* Pd2La2O5 (space group P42/m), Au_Pd center, site fraction 1/8: DFT (r2SCAN) substitution energy 1.66 eV
* Ag3I2ClBr6 (space group C2/m): r2SCAN+D3(BJ) (remark: doubtful: it includes the strain energy of another functional's geometry) formation energy -0.43 eV per atom
* CrGeO4 (space group I41md): DFT-LDA density of states within about 0.4 eV of the Fermi level 0.209 states/eV per atom, spin polarisation near the Fermi level 97.91 %, largest spin moment on one atom 1.951 μB
* OsK2RbO4 (space group I-4m2), (1 0 0) slab, 12.7 Å thick: DFT (PBEsol) work function 3.30 eV
* BiRuSb (space group P21/c), (0 1 0) slab, 10.2 Å thick: DFT (r2SCAN) surface energy 1.04 J/m²
* Ti5Se8 (space group C2/m), neutral B interstitial, 26-atom cell, Se-rich: MACE-MPA-0 (machine-learned potential) formation energy 2.18 eV
* Cu4YP2 (space group P42/mnm), (0 0 1) slab, 7.5 Å thick: optB86b-vdW work function 4.05 eV
* Ge2SeO3 (space group P21): LAK (remark: doubtful: it includes the strain energy of another functional's geometry) formation energy -1.34 eV per atom
* SnPtSc2 (space group P21/m), Pt_Sn (q = 0) center, periodic cell with 32 atoms: hybrid DFT (HSE06) density of states within about 0.4 eV of the Fermi level 0.327 states/eV per atom
* CoAgCl3 (space group Cmc21), free-standing 2D crystal, 1-layer: r2SCAN+D3(BJ) (remark: not the ground state) largest spin moment on one atom 2.546 μB
* AlN (space group F-43m), Sb substituting for Al, 1 in 27: DFT (r2SCAN) net spin moment of the cell 0.000 μB, largest spin moment on one atom 0.000 μB
* OsLaGe3 (space group I4mm), (1 0 0) slab, 4.4 Å thick: DFT (PBEsol) density of states within about 0.2 eV of the Fermi level 0.557 states/eV per atom
* AuTaHf (space group P4/nmm), (1 0 0) slab, 5.1 Å thick: DFT (r2SCAN) surface energy 2.26 J/m²
* TiTeSe2 (space group Pm): HSE06+D3(BJ) theoretical band gap 0.00 eV
* Sc4AsTe3 (space group I4/mmm): hybrid DFT (HSE06) theoretical band gap 0.00 eV
* LiInSi2O6 (space group C2/c): SevenNet-l3i5 (machine-learned potential) formation energy -2.41 eV per atom
* HfScN2 (space group R-3m), (11-20) slab, 7.9 Å thick: HSE12s (remark: doubtful: it includes the strain energy of another functional's geometry) surface energy 3.17 J/m²
* LaPS (space group Pnma), Sb_P center, site fraction 1/8: DFT (PBEsol) substitution energy 0.51 eV
* LaFeAl11 (space group P-1), neutral Al vacancy (next to 10 Al), 26-atom cell, from the pure elements: r2SCAN-L (remark: doubtful: it includes the strain energy of another functional's geometry) formation energy 0.19 eV
* AlNi7 (space group I4/mmm), (1 0 0) slab, 8.7 Å thick: hybrid DFT (HSE06) (remark: doubtful: the cells may be in different spin or electronic states, so their differences needn't come from the stated change) density of states within about 0.2 eV of the Fermi level 0.207 states/eV per atom, spin polarisation near the Fermi level 28.34 %, largest spin moment on one atom 1.068 μB
* rock salt MgSe: hybrid DFT (HSE06) theoretical widest gap near the Fermi level 2.655 eV, theoretical gap between filled and empty levels 2.655 eV; vs measured: MgSe (zincblende, F-43m): band gap 4.0 eV
* Sb6S3Se2Te4 (space group Cm), free-standing 2D crystal, 2 monolayers: rVV10 cleavage energy 0.39 J/m²
* Mo6VTa (space group P4/mmm), neutral antisite vanadium on the Mo sublattice (site 2 of 3), periodic cell with 32 atoms: optB88-vdW density of states within about 0.4 eV of the Fermi level 0.580 states/eV per atom
* AlMnSi (space group I4mm): DFT (PBEsol) formation energy -0.48 eV per atom